Calculated properties

t-HfO2 (100) slab in vacuum (P42/nmc, 8 cation layers), Miller indices refer to a 3.6 × 3.6 × 5.2 Å cell, 2×1 supercell, clean surfaces; r2SCAN+rVV10 (remark: not checked against measurements; it may have no barrier to the lower form; only metastable; the k-mesh can miss a band edge); electron affinity from the bulk band edge for the surface with the higher vacuum level: 3.57 eV; bulk-referenced electron affinity (lower-vacuum-level side): 1.97 eV
substrate-free Hf0.5Zr0.5O2 film with a thickness of 8 cation layers, cut parallel to the (011) plane of the polar Pca21 crystal, both faces modified, each with 3 × (2 F replacing one O) per 37 Å² cell, Hf and Zr occupying alternate planes, polar along c; r2SCAN+rVV10 (remark: not checked against measurements; the k-mesh can miss a band edge); Eea (negatively polarised face): 5.02 eV; theoretical band-gap energy (counting any surface states): 4.34 eV